Simulation summary

As measured, Mg (P63/mmc) has a mean surface energy of 0.79 J/m². Calculations on the (0001) surface of hcp Mg (P63/mmc) (15.5 Å film) with GGA-PBE (remark: doubtful: it includes the strain energy of another functional's geometry) yield an E_surf of 0.56 J/m2.
Calculations on the AuAg (0 1 0) surface (Pmmn, No. 59) (10.1-Å-thick slab) with EAM (force field) yield an E_surf of 1.03 J/m2.
Measurements on SiO2 (phase not stated) find a mean surface energy of 0.287 J/m² (surface free energy in vacuo). With PET-OMat-S+D3(BJ) (machine-learned potential), we obtain for the (1 1 0) facet of stishovite (silicon(IV) oxide) (11.9-Å-thick slab) an E_surf of 1.54 J/m2.
Calculations on the (0001) surface of Cu2ZrP2 (P-3m1) (18.3 Å film) with PET-MAD-S 1.6 (machine-learned potential) yield an E_surf of 0.83 J/m2.
Experiment gives Ag (Fm-3m) a mean surface energy of 1.14 J/m² (crystal-vapor). With GGA-PBEsol, we obtain for the 4H-metallic silver (0001) surface (12.1-Å-thick slab) an E_surf of 1.15 J/m2.
With GGA-PBE, we obtain for the (010) surface of Nb2W3 (Fmmm) (9.1 Å film) an E_surf of 2.79 J/m2.
Calculations on the B1 zinc monoxide (0 0 1) surface (10.7-Å-thick slab) with vdW-DF-cx yield an E_surf of 1.19 J/m2.
With MACE-MPA-0 (machine-learned potential), we obtain for the (001) surface of SrZrO3 (Pnma) (11.7 Å film) an E_surf of 1.04 J/m2.
Calculations on the PdSeS (0 1 0) surface (P21/c, No. 14) (5.7-Å-thick slab) with GGA-PBEsol yield an E_surf of 0.42 J/m2.
With r²SCAN, we obtain for the RuRhCoAl3 (0 1 0) surface (Amm2, No. 38) (4.1-Å-thick slab) an E_surf of 2.53 J/m2.
Calculations on the ordered Cs0.5Rb0.5Cl0.5I0.5 (11-20) surface (R3m, No. 160) (10.2-Å-thick slab) with GGA-PBE yield an E_surf of 0.15 J/m2.
Calculations on the TaWMo (0 1 0) surface (Fmm2, No. 42) (6.9-Å-thick slab) with PET-OMat-S (machine-learned potential) yield an E_surf of 2.83 J/m2.